DFT results

Task: estimate the r2SCAN result for an O<sub>F</sub> center in K<sub>5</sub>H<sub>4</sub>F (No. 71) (1 in 5).
Answer: net spin moment of the cell 1 μB and largest spin moment on one atom 0.928 μB

Q: What does rVV10 give for a Si<sub>Sb</sub> center (site 3 of 3) in ScGeSb<sub>3</sub>Te<sub>7</sub> (No. 156) (1 in 9) (remark: doubtful: the moment doesn't fit the electron count, so bands are partly filled on this k-mesh)?
A: The net spin moment of the cell is 0.549 μB and the largest spin moment on one atom is 0.068 μB.